formula & functional & CBO (second layer relative to the first layer) [eV] & VBO (first layer relative to the second layer) [eV] & calculated band gap of the first layer [eV] & calculated band gap of the second layer [eV] \\
\hline
In0.8125Ga0.1875As0.875Sb0.125/AlAs0.125Sb0.875 on InAs(001) & HSE06 + spin-orbit coupling & 1.33 & -0.00556 & 0.177 & 1.50 \\
In0.125Ga0.875As0.1875Sb0.8125/In0.5Al0.5As0.75Sb0.25, (001) orientation, at the in-plane lattice constant of GaSb & HSE06 + spin-orbit coupling & 0.0543 & 0.485 & 0.355 & 0.894 \\
Zn0.5Cd0.5Se/CdS on InP(001) & HSE06 + spin-orbit coupling & -0.213 & 0.554 & 1.75 & 2.09 \\
In0.375Ga0.625As0.125Sb0.875/In0.1875Al0.625Ga0.1875As0.1875Sb0.8125, (001) orientation, at the in-plane lattice constant of GaSb & HSE06 + spin-orbit coupling & 0.608 & 0.386 & 0.300 & 1.29 \\